DFT results

DFT-PBEsol gives CrFe2Ni9 (P4/mmm) a DOS within ~0.4 eV of E_F of 1.040 states/eV per atom, a spin polarization around the Fermi energy of -12.42 %, a maximum local spin moment of 2.894 Bohr magnetons, an E_MCA (positive: easy axis, negative: easy plane) of 0.023 meV atom⁻¹, a uniaxial magnetocrystalline anisotropy constant K_u (positive for easy axis) of 0.347 MJ/m³ and an element-resolved orbital moment for the most magnetic element of 0.056 Bohr magnetons.
AM05 predicts that Si3GeSn2 (P3m1) (-3% biaxial strain in the (0001) plane, other dimensions held) has a DOS within ~0.4 eV of E_F of 0.187 states/eV per atom.